Calculated properties

4H-SiC (P63mc), As on Si's site next to a vacancy of Si, 4H polytype, charge -2, spin 1/2, on the quasi-cubic site of Si and the quasi-cubic site of Si, about C1 symmetry, nucleus: C with 3 Si at 1.78 Å, 3.38 Å from the atom with the most spin by DFT-HSE06 → smallest-magnitude principal component of the carbon-13 HFC tensor 10.5 MHz, A(¹³C) principal value (second largest in magnitude) 10.6 MHz, A(¹³C) principal value (largest in magnitude) 38.1 MHz, core-polarization contribution to the ¹³C isotropic hyperfine coupling constant -10.3 MHz